r2SCAN meta-GGA run on YLuSi2O7 [C2], on the lattice of YLuGe2O7 finished: theoretical bandgap = 5.14 eV
DFT (PBEsol) run on ordered AlP0.5As0.5 [#31], +2.4% uniaxial strain along [010] (remark: without LO-TO splitting) finished: highest-frequency Γ mode without LO–TO splitting = 432 1/cm
HSE06+D3(BJ) run on C3F3BrN2S3 [#11], on the lattice of C3H3BrN2S3 finished: theoretical bandgap = 2.26 eV
TASK run on Kr (krypton) [#229] (remark: doubtful) finished: hole effective mass (harmonic mean over directions) = 3.731 m_e
r2SCAN meta-GGA run on SnHg3Se4 [#121], -1% uniaxial strain along [100] finished: E_strain = 0.095 meV/atom, uniaxial stress σ (positive in tension) = -0.097 GPa
DFT (PBEsol) run on Al4InP2Sb3 [Imm2], +1.5% uniaxial strain along [001] finished: theoretical lowest direct bandgap = 0.698 eV
PET-OMat-S+D3(BJ) (machine-learned potential) run on Cd5Be2S6Se [#160] finished: K0 = 62 GPa
DFT-LDA run on ZnSe (zinc selenide) [#186], -2.4% uniaxial strain along [11-20], other dimensions held finished: theoretical bandgap = 1.18 eV; vs measured: unstrained ZnSe (F-43m): band gap = 2.8 eV (0 K)